Crystal; System; Method; Remark; Isotropic ³¹P hyperfine coupling constant [MHz]; ³¹P anisotropic hyperfine coupling constant b (A∥ = a + 2b) [MHz]
gallium monophosphide; complex of a substitutional N impurity at the P site and the P vacancy, charge 0, spin 1/2, about C1 symmetry, nucleus: P with 4 Ga at 2.35 to 2.45 Å, 2.45 Å from the atom with the most spin; r2SCAN on HSE06 geometries; "this charge is never the stable one; the isotropic part lacks core polarization"; 160; 18.0
indium monophosphide; complex of a substitutional Si impurity at the In site and the In vacancy, charge -1, spin 1/2, about C1 symmetry, nucleus: P with 4 In at 2.56 to 2.60 Å, 4.05 Å from the atom with the most spin; r2SCAN on HSE06 geometries; the isotropic part lacks core polarization; 41.4; 15.8